Crystal  Space group  System  Functional  Electron affinity [eV]
MgLu2TiO6  R-3, #148  (11-20) surface plane, t_film = 5.4 Å  HISS  2.00
MgHg4Se5  I-4m2  (100) surface, 4.3 Å film  AM05  3.72
CsSrBr3 (cesium strontium bromide)  R3c, #161  (11-20) surface plane, t_film = 12.5 Å  r2SCAN meta-GGA  1.94
CdInPSe  -  (11-20) thin film, thickness t ≈ 8 Å (ordered-cell indices), As substitution at the outermost P sites  TASK  3.21